the reaction HF* → F* + H* on Mo(110) precovered with 11.6 C per nm², 1.12 nm² cell | r2SCAN+rVV10//rev-vdW-DF2 (remark: the same calculation in rev-vdW-DF2 missed its lab check on clean surfaces' barriers; the layer has a lower arrangement that the search missed; the surface itself rearranges; counts from the reactant's rearranged layer; the search may have missed a lower arrangement of the layer; may include a further rebuilding of the surface; any barrier to entering the layer is left out) | Ea,app (from the gas-phase reactant) -0.19 eV